DFT results

With r2SCAN meta-GGA, we obtain for H at the Σ7 [-111] symmetric tilt boundary with a (321) boundary plane in bcc Mo (lowest-energy interstitial site, one solute atom per 0.93 nm²) (remark: this method missed its lab check) an E<sub>seg</sub> vs. interstitial solute in bulk Mo (E<sub>seg</sub> < 0: segregation favored) of -0.81 eV.